LDA predicts that Cu₂In₂SSe₃ in C2 (biaxial ε∥ = +1.5%, (100) plane) has a strain energy per atom of 2.003 meV/atom and a mean biaxial stress (tension positive) of 0.989 GPa.
PET-OMAD-S (machine-learned potential) gives layered perovskite Na₂La₂Ti₃O₁₀ (biaxial ε∥ = +3%, (001) plane) a strain energy per atom of 15.98 meV/atom and a mean biaxial stress (tension positive) of 6.610 GPa.
PBEsol predicts that Na2MgSe2 in Ibam (+2.4% uniaxial strain along [001]) has a strain energy per atom of 0.975 meV/atom and a uniaxial stress σ (positive in tension) of 0.670 GPa.
r2SCAN predicts that Al₂PAs in P3m1 (ε_[112̄0] = +0.5%, uniaxial) has a strain energy per atom of 0.211 meV/atom and a uniaxial stress σ (positive in tension) of 0.625 GPa.